B2GP-PLYP-D3(BJ)//ωB97X-D3(BJ) run on gaseous MnCp(CO)(SMe2), name: carbonyl(cyclopentadienyl)(dimethyl sulfide)manganese (remark: not checked against measurements; spin-contaminated) finished: VIE = 5.69 eV